PET-OMAD-S (machine-learned potential) gives rock salt barium sulphide a shear modulus (VRH average) of 23.84 GPa, a modulus of elasticity (Hill average) of 60.74 GPa, a C11 of 100.2 GPa, a C12 of 17.11 GPa, a C44 of 16.15 GPa and a Poisson's ratio (Voigt–Reuss–Hill average) of 0.274.